DFT results

compound	symmetry	case	functional	remark	result
RbGeCl3	Cmcm	-	WC	-	hole effective mass (harmonic mean over directions) 0.648 m_e
Lu2SSe2	Immm	under uniaxial strain of +1% in the [001] direction	DFT (r2SCAN)	-	hole effective mass (harmonic mean over directions) 0.382 m_e; strain energy 0.407 meV per atom; uniaxial stress (+ tensile, − compressive) 0.600 GPa
K3SeF	Pm-3m	-	DFT (r2SCAN)	-	hole effective mass (harmonic mean over directions) 0.931 m_e; Hill shear modulus 16.40 GPa; Hill-averaged Young's modulus 40.73 GPa; elastic constant C11 59.44 GPa; elastic constant C12 9.75 GPa
C4H12Br4FeAs	F-43m	-	r2SCAN+rVV10	-	hole effective mass (harmonic mean over directions) 1.141 m_e; max. atomic spin moment m_s 3.859 μB
NaGeSb	P63mc	-	mTASK	-	hole effective mass (harmonic mean over directions) 0.429 m_e
SbCl5	P63/mmc	-	HSE06+D3	doubtful	hole effective mass (harmonic mean over directions) 4.670 m_e
InGa2Al3As6	P3m1	+0.8% uniaxial strain along [11-20]	r2SCAN+D3(BJ)	-	hole effective mass (harmonic mean over directions) 0.268 m_e
LiLa2TaO6	P21/c	P = 6 GPa	DFT (r2SCAN)	doubtful	hole effective mass (harmonic mean over directions) 1.440 m_e
CaBi2SiO6	R3	-	LMBJ	doubtful	hole effective mass (harmonic mean over directions) 2.186 m_e
CoTiCl6	R-3	-	TASK	-	hole effective mass (harmonic mean over directions) 2.782 m_e; max. atomic spin moment m_s 2.656 μB
Ti2RuNiBi2	I-42d	+1.6% biaxial strain in the (001) plane, other dimensions held	DFT (r2SCAN)	-	hole effective mass (harmonic mean over directions) 0.635 m_e; strain energy 8.867 meV per atom; mean in-plane stress (negative in compression) 4.412 GPa
SnBi4S7	Cm	ε = -4.5% along [100], all other strain components zero	DFT (r2SCAN)	-	hole effective mass (harmonic mean over directions) 0.351 m_e; strain energy 10.23 meV per atom; uniaxial stress (+ tensile, − compressive) -2.827 GPa